Calculated properties

[r2SCAN+U] Li2Ni3F8 [C2/m]: bulk elastic modulus = 63 GPa
[diffusion Monte Carlo on cohesion (with LDA's fixed nodes)] SeO3 [Ama2]: DMC cohesive energy = 2.99 eV/atom